DFT results

Ta(NMe2)5 adsorbed on hydroxylated monoclinic HfO2(-111), with 2.3 terminal OH and 2.3 bridging OH per nm², molecularly adsorbed at 0.76 per nm² by ωB97M-V//r2SCAN+rVV10 (remark: not checked against measurements; at best metastable, as a reacted form is lower in r2SCAN+rVV10) → adsorbate binding energy Eb (more negative = stronger binding) -1.62 eV
α-cristobalite SiO2(101) surface with 4.9 single silanol groups per nm², band of the rock of CH3 bonded to C (mixed with the skeletal bend at C bonded to three C and N; the 4th highest in wavenumber of 4 such; one mode per cell) at the reacting site after the step O-H* + Mo(NtBu)2(NMe2)2 → O-Mo(NtBu)2(NMe2)* + HNMe2, A_cell = 1.6 nm² by rev-vdW-DF2 (remark: such values missed their lab check in r2SCAN+rVV10; the product may have lower forms; less sure, as it couples to atoms that were held) → vibrational frequency in the harmonic approximation 551 cm-1
InN (indium nitride) [No. 186], (10-10) inversion domain boundary with the IDB* structure, 2% biaxial tensile strain in the plane, periodic repeat of 30 Å by HSE06 on r2SCAN geometries (remark: not checked against measurements; a shift away from the gap comes only from the repetition) → calculated bandgap narrowing -0.020 eV, valence-band offset relative to the perfect crystal (positive when the edge is higher) 0.001 eV, CBM shift relative to the perfect crystal 0.021 eV
bare Ru(0001), reaction [C5HF6O2]* + RuO4 → [C5HF6O2]O2RuO2* at a full inhibitor layer of hexafluoroacetylacetone (enol) (bound by Hhfac → C5HO2F6* + ½ H2; 2.5 per nm²), 1.57 nm² cell by r2SCAN+rVV10 → shorter forming-or-breaking C-O distance at the TS 1.47 Å, longer forming-or-breaking C-O distance at the TS 2.40 Å
subsurface O migration toward the (111) surface of Cu, 2.0 O atoms/nm², from the lowest-energy site at a depth of 2.15–4.3 Å to the lowest-energy site within 2.15 Å below the surface by r2SCAN+rVV10 + harmonic transition-state theory on rescaled rev-vdW-DF2 geometries and vibrations → log₁₀ rate constant (s⁻¹) at 200 °C 2.0, log₁₀ rate constant (s⁻¹) at 300 °C 3.9, log₁₀ rate constant (s⁻¹) at 400 °C 5.2
gaseous MoI2, name: molybdenum diiodide by ωB97X-D3(BJ) → distance from central Mo to ligand I 2.576 Å, I-Mo-I bond angle 126 deg
single Al atom on unsupported pristine trigonal-prismatic (1H) monolayer WSe2 at 6% equibiaxial tensile strain by HSE06+rVV10 on r2SCAN+rVV10 geometries (remark: not checked against measurements) → activation energy for penetration of the sheet from its lowest-energy site 2.68 eV
F-terminated amorphous Al2O3 (7.2 F nm⁻²), N atom (bonded to N and O) of intact adsorbed N2O, θ = 0.90 nm⁻² by HSE06 ΔSCF on r2SCAN+rVV10 geometries (remark: its lab check passed, but had no case like this; one small patch, and a learned potential made the glass; the surface is metastable, as it has a lower form; less sure, as electrons probably drifted into a level that the hole pulls down) → nitrogen 1s ionisation energy referred to the adsorbate-free surface's vacuum level after calibration against a single measured line 413.23 eV
bulk SiGe (F-43m) in which 3.12% of the germanium sites are occupied by boron (impurity density 7.3×10²⁰ cm⁻³), long-range-ordered alloy, regularly spaced neutral dopants, constrained to the pristine r2SCAN cell, no SO coupling by TASK on r2SCAN geometries (remark: not checked against measurements) → Fermi-surface band velocity as a fraction of the undoped band's, corrected for folding by the dopant superlattice 0.99, spectral weight of the unfolded band at the Fermi surface 98 %, B contribution to the band at the Fermi level 1.5 %, contribution of the replaced host atom to the band at the Fermi surface before doping 1.9 %
gaseous BMe3, name: trimethylborane by CCSD(T)//ωB97X-D3(BJ) → ionization energy without geometry relaxation 11.01 eV, adiabatic ionization energy 9.95 eV
4H-SiC, point defect Ti_Si, Si(k) site, total magnetization 0 μ_B (q = 0) and 1 μ_B (q = -1) by HSE06 hybrid DFT → offset ΔQ of the potential energy curve minima for charge states 0 and -1 0.86 amu^½ Å, maximum ionic displacement between the 0 and -1 charge states 0.09 Å
free-standing (111) slab of polar orthorhombic (Pca21) ZrO2 with 2 cation layers, polar axis [001], H2O-covered surfaces (4 H2O/46 Å² each) by LDA on r2SCAN+rVV10 geometries (remark: not checked against measurements) → bulk energy of the parent phase with respect to monoclinic P21/c bulk 40.1 meV per cation
gas-phase reaction TiBr4 → TiBr3 + Br by PBE0-D3(BJ) (remark: not checked against measurements) → enthalpy of reaction at 298 K 302.8 kJ/mol, entropy change of the reaction at 298 K and 1 bar 150 J/(mol K)
reaction Cu(dmap)2* → Cu(CH3N(CH3)CH2C(CH3)O)(dmap)* + H* on Al-terminated θ-CuAl2(001) precovered with 15.9 Al per nm², 1.83 nm² cell, dmap: 1-dimethylamino-2-propoxide by rev-vdW-DF2 → stretched C-H bond length in the TS geometry (bond breaking) 2.17 Å, imaginary frequency of the transition state (magnitude, rigid slab) 181 cm-1, net atomic Bader charges summed over the adsorbate in the transition state -2.40 e, zero-point energy contribution to the forward activation barrier -0.20 eV
Cr(CO)6 on clean Co(0001), molecularly adsorbed at 1.19 per nm² by r2SCAN+rVV10 (remark: this method missed its lab check) → adsorbate binding energy Eb (more negative = stronger binding) -2.09 eV
gaseous Fe(OAc)2, name: bis(acetato)iron by ωB97M-V without VV10//ωB97X-D3(BJ) → permanent dipole moment 0.09 D
Zr(O)H2 → Zr(O)H + H (gas phase) by ωB97M-V//ωB97X-D3(BJ) (remark: not checked against measurements) → bond cleavage energy at 0 K 3.04 eV
(100) surface of anatase (I41/amd) TiO2, with water at a chemical potential of -1.0 eV from a free molecule's energy at 0 K, lowest termination found by r2SCAN+rVV10 (remark: this method missed its lab check) → surface energy 0.87 J/m²
CF2ClI → CF2Cl + I (gas phase) by r2SCAN-D4//ωB97X-D3(BJ) (remark: not checked against measurements) → bond cleavage energy at 0 K 1.95 eV
(31-41) twin boundary in TiB2 of AlB2 structure type by DFT (PBEsol) (remark: not checked against measurements) → ideal work of separation 5.30 J/m²
amorphous In-Zn-O with In:Zn = 1:3, In atom (neighbours O at 2.11, 2.11, 2.13, 2.13 and 2.18 Å; nearest metal Zn at 3.00 Å; 3.53 Å from the defect) at interstitial H (charge 0; as H on metal; nearest metals Zn at 1.7 Å, Zn at 2.1 Å, Zn at 2.5 Å, Zn at 2.8 Å and Zn at 3.1 Å) by HSE06 on r2SCAN geometries (remark: a learned potential made the glass; the structure isn't a minimum in HSE06; this method's Ga and In couplings were 30 to 70% too small in two measured radicals; the isotropic part lacks core polarization; this form is never the stable one in HSE06) → isotropic hyperfine parameter a for In-115 -19.9 MHz, ¹¹⁵In A-tensor principal value (smallest by absolute value) -19.4 MHz, ¹¹⁵In HFCC (intermediate-magnitude principal component) -19.8 MHz, ¹¹⁵In hyperfine interaction along the principal axis of strongest coupling -20.5 MHz
B at the Σ7 (321)[-111] symmetric tilt grain boundary in fcc Rh, one solute atom per 0.81 nm² by DFT (PBEsol) (remark: the same calculation in r2SCAN missed its lab check) → E_seg at the most stable segregation site, relative to an interstitial site in bulk Rh (negative if bound) -1.30 eV
wurtzite AlN with 8.33% Mg and 8.33% Ti on the cation sublattice, (0001) film, equibiaxial strain +1%, one SQS realization (Al40Mg4Ti4N48), single polarization domain by DFT-LDA (remark: not checked against measurements) → piezoelectric tensor element e33 2.30 C m⁻², piezoelectric tensor element e31 -0.62 C m⁻², piezoelectric tensor element e15 -0.24 C m⁻², effective piezoelectric stress coefficient e31,f of a clamped film -1.67 C m⁻²
gaseous SiH2=NH, name: silanimine by ωB97M-V//ωB97X-D3(BJ) → E(cation, optimized) − E(cation, neutral geometry) -0.73 eV
Σ3 [1-10] (441)/(225) asymmetric tilt boundary in CsCl-type RuAl by DFT (PBEsol) (remark: not checked against measurements) → interfacial energy of the grain boundary 1.570 J/m²
dissociative ionization of gaseous WF2Cl into WF2 + Cl⁺ + 2 e⁻ by electron impact by B2GP-PLYP-D3(BJ)//ωB97X-D3(BJ) (remark: not checked against measurements; a ground state's spin is unsure) → thermochemical reaction threshold ΔE(0 K) 16.82 eV
freestanding (111) film of cubic-phase CeO2 (fluorite, space group Fm-3m) with a thickness of 3 cation layers, clean surface by one-shot HSE06 on r2SCAN+rVV10 orbitals and geometries (remark: not checked against measurements; one-shot gaps come out too wide in this compound; the k-mesh can miss a band edge) → EA (bulk band edge, mean of both faces) 2.75 eV
gas-phase dissociation ZrF4(NHMe2)⁺ (in loosely held pieces) → ZrF4 + HNMe2⁺ by ωB97M-V//ωB97X-D3(BJ) (remark: not checked against measurements) → dissociation energy (T = 0 K) 0.42 eV
hexagonal BN, point defect C_B, at the measured lattice, charge 0, spin 1/2, about C3v symmetry, nucleus: C with 3 N at 1.41 Å, part of the defect and with the most spin by r2SCAN on HSE06 geometries (remark: in a test radical the isotropic part was over 25% off the all-electron value) → ¹³C isotropic hyperfine parameter a_iso 158 MHz, dipolar part of the ¹³C hyperfine interaction, (A∥ − A_iso)/2 72.1 MHz
gas-phase reaction CoCp(CO)2 + Si(OH)4 → Co(OSi(OH)3)(CO)2 + CpH, second reactant: a molecular model of a silanol, in a model with no Si-H; surface modeled: silica by transition-state theory with Eckart tunneling on r2SCAN-D4//ωB97X-D3(BJ) (remark: not checked against measurements; needs a change of spin, so may be far slower) → triplet-channel log₁₀[k∞(100 °C)/(cm³ molecule⁻¹ s⁻¹)] -30.3, triplet-channel log₁₀[k∞(200 °C)/(cm³ molecule⁻¹ s⁻¹)] -26.9, triplet-channel log₁₀[k∞(300 °C)/(cm³ molecule⁻¹ s⁻¹)] -24.6, triplet-channel log₁₀[k∞(400 °C)/(cm³ molecule⁻¹ s⁻¹)] -23.0
β-Si3N4 [P63/m], C on N's site next to C on Si's site, charge +3, on the N site with 3 Si at 1.73 to 1.74 Å, atom: N with 1 C at 1.32 Å and 2 Si at 1.78 to 1.95 Å, 1.3 Å from the defect by r2SCAN ΔSCF (remark: such values missed their lab check; less sure, as charge may have moved towards the hole) → N 1s binding energy shift with respect to the corresponding site in the pristine bulk 3.42 eV, N 1s BE shift referenced to the mean over N sites in the pristine host 3.53 eV, core-hole screening component of the nitrogen 1s XPS chemical shift vs. the same crystallographic site in the defect-free crystal -0.64 eV
bare W(110), reaction HfCp(NMe2)3 → C11H22HfN3* + H* (by C-H scission; HfCp(NMe2)3 = (cyclopentadienyl)tris(dimethylamido)hafnium) at a full inhibitor layer of aniline (bound by aniline → C6H6N* + ½ H2; 2.0 per nm²), 1.48 nm² cell by rev-vdW-DF2//r2SCAN+rVV10 (remark: not checked against measurements; its electronic state is in doubt) → activation barrier from the adsorbed state 0.68 eV